GGA-PBEsol run on Cs2NaLaCl6 in P4/mmm, at 4 GPa finished: computed bandgap = 3.78 eV
GGA-PBEsol run on pyrargyrite silver thioantimonite, (0001)-plane biaxial strain: -2.4% finished: CBM effective mass = 0.42 m_e
GGA-PBE run on ordered In₀.₇₅Ga₀.₁₂₅Al₀.₁₂₅N in Pm, No. 6, at 12 gigapascals finished: maximum first-shell bond length around gallium = 2.070 Å, ΔV/V0 = -7.399 %
PET-OMAD-S (machine-learned potential) run on Cd3PBi in Pmm2 finished: formation energy = 0.10 eV per atom
GGA-PBEsol run on ordered AgLiTa₁.₅Nb₀.₅O₆ in R3, No. 146, (0001)-plane biaxial strain: +1.6% finished: cell parameter a = 5.425 Å, c = 27.39 Å, calculated density = 7.545 g/cm³, average distance from each atom to its closest neighbor = 1.999 Å, shortest Li nearest-neighbour distance = 2.223 Å, maximum first-shell bond length around lithium = 2.276 Å
GW (G0W0@LDA) run on antifluorite lithium oxide, at 8 gigapascals finished: computed Eg^dir = 9.026 eV
PET-OMat-S (machine-learned potential) run on Zn3STe2 in P3m1 finished: formation energy = -0.53 eV per atom
r²SCAN run on NbTa₂HfN₄ in P3m1, No. 156, P3m1 ordered phase, 10% dissimilar pairs (remark: doubtful: it includes the strain energy of another functional's geometry) finished: formation energy = -1.39 eV per atom
GGA-PBE run on ordered Cd₀.₂₅Zn₀.₇₅S₀.₅Se₀.₅ in P3m1, No. 156 finished: cell parameter a = 4.012 Å, c = 13.30 Å, calculated density = 4.750 g/cm³, average distance from each atom to its closest neighbor = 2.440 Å, shortest Se nearest-neighbour distance = 2.467 Å, maximum first-shell bond length around selenium = 2.599 Å
rigid-ion Morse (force field) run on SnGe2SiO8 in C2 finished: volume = 20.1 Å3/atom
GGA-PBEsol run on TiVO4 in I-4m2, +2.4% biaxial strain in the (110) plane finished: volume = 11.2 Å3/atom
GGA-PBEsol run on KCsSiF₆ in F4̄3m, No. 216, +1.5% strain along [110], no Poisson relaxation finished: average distance from each atom to its closest neighbor = 2.008 Å, shortest F nearest-neighbour distance = 1.711 Å, maximum first-shell bond length around fluorine = 1.712 Å